Simulation summary

compound, theory, remark, "log10 k_fwd (s⁻¹ per site, unit coverages) at 200 °C", "log10 k_fwd (s⁻¹ per site, unit coverages) at 300 °C", "log10 k_fwd (s⁻¹ per site, unit coverages) at 400 °C", "common logarithm of the rate constant of the back reaction in s⁻¹ per site, at 300 °C and unit coverages"
surface step CH2CHCHCO* + O* → CHCHCHCO* + OH* on the (0001) face of ruthenium, harmonic transition-state theory on optB88-vdW//rev-vdW-DF2, the same calculation in rev-vdW-DF2 missed its lab check on barriers, -4.3, -1.2, 0.9, 2.3